When ordered In0.875Al0.125P0.125Sb0.875 in Pm is calculated with vdW-DF-cx (remark: doubtful: it includes the strain energy of another functional's geometry), the formation energy is 0.01 eV/atom.
When Sr6PtBi2 in P-62m is calculated with optPBE-vdW (remark: doubtful: it includes the strain energy of another functional's geometry), the formation energy is -0.75 eV/atom.